Task: estimate the transition-state theory on HSE06-D3(BJ)//r²SCAN+rVV10 result for the reaction C-H* + RuO4 → C-(RuO4·H)* at a full inhibitor layer of 1,3-dimethylimidazol-2-ylidene (bound by IMe + H* → C5H9N2*; 0.7 per nm²) on methylated amorphous SiO2 as a model for SiOCH, with 2.8 Si–CH3 nm⁻² and 1.4 OH nm⁻² (surface cell area 1.45 nm², p = 10 Pa) (remark: not checked against measurements; an unconfirmed saddle; one patch of a glass that a learned potential made; the product can fall back, so it assumes a further step that takes 1 s; the slab may have a lower form; with estimated vibrations).
Answer: log10 of the net rate per site in s⁻¹, ignoring competing reactions (150 °C) -7.1, log10 of the net rate per site in s⁻¹, ignoring competing reactions (250 °C) -5.7 and log10 of the net rate per site in s⁻¹, ignoring competing reactions (350 °C) -4.8

Task: estimate the r²SCAN+rVV10 result for polar orthorhombic (Pca21) ZrO2 with Sr on 3.12% of the cation sites and compensating vacancies on 1.56% of the O sites ((111) film with εxx = εyy = +2% in the film plane, one Zr31SrO63 SQS supercell, homogeneous reversal via space group Pbcm, O atoms traversing the cation planes).
Answer: mean travel of the anions relative to the cations 0.755 Å and effective charge of an anion over its travel -2.02 e

Q: What does HSE06 give for Al on Zn's site next to interstitial F in InGaZnO4 (space group P2/m) (with its cations ordered, in its lowest form at each charge) (remark: not checked against measurements)?
A: The lowest principal value of the elastic dipole (positive if it expands the crystal) (charge 0) is -0.2 eV, the middle principal value of the elastic dipole (positive if it expands the crystal) (charge 0) is 10.0 eV and the highest principal value of the elastic dipole (positive if it expands the crystal) (charge 0) is 11.2 eV.

Task: estimate the r²SCAN+rVV10 result for the ligand transfer O* + Hacac → O-H* + acac*, which hands acac to a top Mo atom (originally bonded to 6 O) on clean (010) facet of α-MoO3 (surface unit cell of 1.29 nm²) (remark: the slab may be too thin).
Answer: O-Mo distance at the transition state (a bond that the reaction forms) 2.02 Å, H-O distance at the transition state (a bond that the reaction forms) 1.06 Å, H-O distance at the transition state (a bond that the reaction breaks) 1.45 Å and lower bound on the transition state's imaginary frequency 207 cm-1

Task: estimate the r²SCAN-D4//ωB97X-D3(BJ) result for the gas-phase dissociative electron attachment e⁻ + RhH(OAc)2 → RhH(OAc)⁻ + OAc (remark: not checked against measurements).
Answer: thermochemical threshold energy at 0 K 2.35 eV

Q: What does harmonic transition-state theory on RPBE//rev-vdW-DF2 give for bond scission in cyclo[C(CH2CH3)(SiH2)CHCHCHCH]* giving (EtCp)* and SiH2* on the Ni-terminated (100) facet of δ-Ni2Si (cell edges b < a < c)?
A: The log10 of the forward rate constant in s⁻¹ (200 °C) is 4.2, the log10 of the forward rate constant in s⁻¹ (300 °C) is 5.9, the log10 of the forward rate constant in s⁻¹ (400 °C) is 7.1 and the log10 of the backward rate constant in s⁻¹ (300 °C, per site at unit coverages) is 3.6.

Q: What does harmonic transition-state theory on r²SCAN+rVV10//rev-vdW-DF2 give for SiH2(CH3)2* dissociation into SiH2CH3* and CH3* on Co(0001) (remark: the same calculation in rev-vdW-DF2 missed its lab check on barriers; the path may rise further; it probably has a faster way to split; only an estimate, as no saddle converged; further bonds break past the saddle)?
A: The log10 of the forward rate constant in s⁻¹ (200 °C) is 11.7, the log10 of the forward rate constant in s⁻¹ (300 °C) is 11.7, the log10 of the forward rate constant in s⁻¹ (400 °C) is 11.8, the log10 of the backward rate constant in s⁻¹ (300 °C, per site at unit coverages) is -0.7 and the log10 of the reaction probability per collision from the gas (300 °C) is -0.5.

Task: estimate the a collision-limit estimate on ωB97M(2)//PBE0-D3(BJ) result for the gas-phase reaction TaF4Cl → TaF3Cl + F (remark: not checked against measurements).
Answer: log10 of an upper bound on the high-pressure rate constant in s⁻¹ (200 °C) -44.6, log10 of an upper bound on the high-pressure rate constant in s⁻¹ (300 °C) -33.7 and log10 of an upper bound on the high-pressure rate constant in s⁻¹ (400 °C) -26.0

Task: estimate the HSE06 ΔSCF result for a Hf atom (bonded to 6 O at 1.97 to 2.63 Å; 5.0 Å into the amorphous HfO2 from the interface) in a stack of a-HfO2/a-SiO2 stack (remark: atoms' shifts narrowly missed their lab check; one small model of the interface; the frozen core made Hf's shifts 21% too large in test molecules).
Answer: core-level Hf 4f binding-energy shift (relative to the mean line inside the amorphous HfO2) -0.31 eV

Task: estimate the r²SCAN-D4//ωB97X-D3(BJ) result for the gas-phase dissociative ionization e⁻ + ZrCl3(NHMe) → ZrCl2(NHMe) + Cl⁺ + 2 e⁻ (remark: not checked against measurements).
Answer: thermochemical threshold energy at 0 K 18.04 eV

Task: estimate the PW6B95-D3(BJ)//ωB97X-D3(BJ) result for the gas-phase oxidative addition Pt(CH3)2(cod) + HI → PtH(CH3)2(cod)I (cod: 1,5-cyclooctadiene) (remark: the same calculation in ωB97M-V missed its lab check on transition metals' reaction enthalpies; a species has a lower, rearranged form; the path may end in a higher isomer of the product).
Answer: reaction enthalpy at 298 K -36.2 kJ/mol

Task: estimate the optB88-vdW//rev-vdW-DF2 result for the reaction MoF6(g) + 2 (CH3)3CNH2(g) → Mo(s) + 2 CH3C(CH2)CH3(g) + N2(g) + 6 HF(g) (remark: this method missed its lab check, putting depositions too far uphill).
Answer: electronic reaction energy 4.76 eV, reaction free energy with each gas at 1 bar (200 °C) 0.10 eV, reaction free energy with each gas at 1 bar (300 °C) -0.78 eV and reaction free energy with each gas at 1 bar (400 °C) -1.67 eV